| Formula | Functional | Remark | Defect segregation energy, E_seg, from the IrAl bulk to the boundary (negative for attraction) [eV] |
|---|---|---|---|
| diffusion of the interstitial N along the Σ3 (112)[1-10] symmetric tilt grain boundary in CsCl-type IrAl | r2SCAN | not checked against measurements | -2.17 |